{"compound": "Ba2RhIrZn6", "space_group": "R-3m", "method": "r²SCAN", "ħω_p (intraband, unscreened) [eV]": 2.99, "minimum unscreened ħω_p over polarizations [eV]": 2.84, "position of the lowest plasmon resonance [eV]": 11.75, "fraction of incident sunlight absorbed by an opaque specimen [%]": 54, "luminous transmittance T_lum for a 10 nm thin film [%]": 36, "width of the hyperbolic region [eV]": 0.00}
{"compound": "Cs3Bi2ScS6", "space_group": "C2/m", "method": "r2SCAN shifted to the HSE06 gap+SOC", "theoretical optical absorption onset relative to Eg [eV]": 0.31, "energy at which direct absorption first reaches 10 per micrometre [eV]": 2.42, "linear absorption coefficient (direct transitions, 589 nm) [per μm]": 0.21, "ideal solar conversion efficiency of a 0.5 micron thick PV cell without phonon-assisted absorption [%]": 15.9}
{"compound": "Ni6GeTe2", "space_group": "I4mm", "method": "r²SCAN", "TMF [K]": 30, "Curie-Weiss temperature θCW [K]": 30}
{"compound": "MgNi2(PO4)2", "space_group": "C2/c", "method": "r2SCAN+U", "minimum phosphorus–oxygen bond distance d_min [Å]": 1.53, "minimum nickel–oxygen bond distance d_min [Å]": 1.95, "minimum magnesium–oxygen bond distance d_min [Å]": 2.06}